Task: estimate the the study of adsorption in HSE06 (starting from r²SCAN's structures) result for the (112) surface plane of Ho2Hg3Pb3 in Pmmm.
Answer: ΔE_H* (HSE06) -0.01 eV

Task: estimate the DFT-r2SCAN result for MgCd3Te4 in P-43m.
Answer: formation enthalpy -0.69 eV per atom

Q: What does DFT-r2SCAN give for PrCu3Ga2 in Cmmm?
A: The bulk modulus B is 108 GPa.

In the lab, ZnO (zincite, P63mc) shows a refractive index of 2.013 (at 589 nm) and a size of the birefringence of 0.016 (at 589 nm, natural crystal, 99.63% ZnO).
Task: estimate the r²SCAN, of the electrons alone, at long wavelengths result for rock-salt ZnO in Fm-3m.
Answer: index of refraction 2.181 and birefringence Δn 0.000

Task: estimate the r²SCAN+rVV10 result for Na2ZnGeS4 in I-4.
Answer: V/N 22.2 Å^3/atom

Q: What does r²SCAN+U give for the (11-2) surface of Y5W2O12 in C2/m?
A: The adsorption energy for CO bound to a cationic metal or metalloid centre is -0.88 eV.

Q: What does DFT-r2SCAN give for Ta4Nb3Pt in P4/mmm?
A: The crystal density is 14.17 g cm⁻³, the signed distance to the hull of all other phases (positive above) is 6 meV/atom, the E_coh is 7.35 eV per atom and the density of states at the Fermi level is 0.62 per eV per atom.

Task: estimate the DFT-HSE06 result for alpha-tetraphosphorus trisulfide diiodide.
Answer: calculated energy gap 2.89 eV

Task: estimate the r²SCAN+rVV10 result for trirutile Cr2TeO6.
Answer: crystal density 5.85 g cm⁻³, signed distance to the hull of all other phases (positive above) -82 meV/atom and E_coh 4.96 eV per atom

Task: estimate the DFT-r2SCAN result for the (21-34) surface plane of Pb2TeS in R-3m.
Answer: surface energy γ 0.25 J/m^2

Task: estimate the DFT-HSE06 result for melilite-type Y2Be2GeO7.
Answer: calculated minimum direct band gap 6.41 eV and calculated band-gap energy (incl. SOC) 6.39 eV

Q: What does r²SCAN+rVV10 give for Gd7Ir2Te2 in Imm2 (remark: the magnetic order is undecided)?
A: The site magnetic moment (max.) is 7.50 μB, the saturation magnetic polarisation J_s is 0.00 T, the absolute DOS spin polarization at E_F is 0.00 % and the min(E_non-FM) − E_FM is -2 meV per magnetic atom.

Q: What does DFT (LDA) give for Zn3WN4 in Pmn21?
A: The calculated minimum direct band gap is 2.85 eV.

Task: estimate the DFT-r2SCAN result for the (111) surface plane of Y2AuSn in Amm2.
Answer: surface energy γ 0.93 J/m^2

Task: estimate the DFT (LDA) result for the (211) surface plane of TiPtZn2 in Fm-3m.
Answer: surface energy γ 1.75 J/m^2

Q: What does DFT-r2SCAN give for the (10-14) surface plane of boron subarsenide (B6As) in R-3m (remark: may be polar)?
A: The surface energy γ is 2.75 J/m^2.

Task: estimate the GW (G0W0 from r²SCAN) result for ScInS3 in Cmc21 (start: r²SCAN).
Answer: calculated energy gap 3.13 eV

Q: What does DFT-r2SCAN give for neutral Vac_Al in Al2SiSe in I-42d?
A: The change in net magnetic moment per vacancy is 0.00 μB.

Task: estimate the DFT-HSE06 result for PbIn2O5 in Cmcm.
Answer: calculated energy gap 1.69 eV

Task: estimate the r²SCAN+rVV10 result for MgMnTe2 in R3m.
Answer: bulk modulus B 41 GPa

Q: What does DFT-r2SCAN give for the (011) surface plane of K2CuAsSe4 in Fddd?
A: The ionisation energy is 3.77 eV.

Task: estimate the DFT-r2SCAN result for Ir4Ge5 in P-4c2.
Answer: formation enthalpy -0.35 eV per atom

Q: What does the study of a defect (r²SCAN, against HSE06's band edges, with one trapped carrier's self-interaction removed) give for Lu on Pa's site in Li3PaS4 in P2/c?
A: The E_form (mid-gap Fermi level, growth conditions favoring the defect) is 0.74 eV.

Task: estimate the r²SCANh result for BiSc15W16N48 in R3.
Answer: calculated energy gap 1.70 eV

Task: estimate the r²SCAN+rVV10 result for La3Mg3Ru2 in P4/mmm.
Answer: average surface energy of the equilibrium crystal shape 0.928 J/m^2, Wulff area fraction of the main facet family 23 %, particle flatness (Wulff model) 1.06, elongation of the equilibrium crystal habit 1, particle sphericity from the Wulff construction 0.96 and formation energy of a 5-nanometer particle 0.068 eV per atom

Task: estimate the DFT-HSE06 result for La36NbW5O72 in P-1.
Answer: calculated energy gap 0.00 eV

Task: estimate the DFT-r2SCAN result for Cd2Al2O5 in R3m.
Answer: formation enthalpy -2.16 eV per atom

Task: estimate the DFT-r2SCAN result for NpCuGe in P63/mmc.
Answer: bulk modulus B 88 GPa

Task: estimate the HSEsol result for BaNdGaO4 in P212121.
Answer: formation enthalpy -2.88 eV per atom

Task: estimate the DFT-r2SCAN result for Co8Ni23In in P4/mmm.
Answer: V/N 10.9 Å^3/atom

Q: What does DFT-r2SCAN give for Nb3Fe3N in Fd-3m (NSP calculation)?
A: The V/N is 12.5 Å^3/atom.

Q: What does DFT-r2SCAN give for Hf2NbGe2 in P4/mbm?
A: The V/N is 18.0 Å^3/atom.